Q: What does r2SCAN+rVV10, from the Fermi surface give for Ba3SnN in P63/mmc?
A: The ⟨ħω_p⟩ is 2.17 eV.

Task: estimate the HSE06 result for zinc tin nitride in Pmc21.
Answer: V/N 13.4 Å³/atom

Q: What does r2SCAN give for KMg3In2 in P6/mmm?
A: The ΔHf is -0.08 eV atom⁻¹.

Task: estimate the HSE06 with spin-orbit coupling result for Sn2Sb2Te5 in P-3m1.
Answer: Eg (HSE06+SOC) 0.03 eV, E_inv (HSE06, negative for inverted bands) -0.03 eV and topological gap (HSE06) 0.03 eV

Q: What does HSE06+D3 give for YSbBr3Cl3 in R3?
A: The calculated direct gap Eg^dir is 4.29 eV, the density ρ is 3.74 g/cc and the decomposition energy (negative if stable) is 66 meV per atom.

Q: What does r2SCAN give for rocksalt-derived Mg2NbN3 in C2/m?
A: The density ρ is 4.88 g/cc, the decomposition energy (negative if stable) is 18 meV per atom and the cohesive energy (E_coh) is 5.26 eV atom⁻¹.

Task: estimate the r2SCAN result for La2ZnO4 in P-3m1.
Answer: V/N 18.1 Å³/atom

Q: What does HSE06 give for Na3Sc(BO3)2 in P-3m1?
A: The calculated direct gap Eg^dir is 4.57 eV.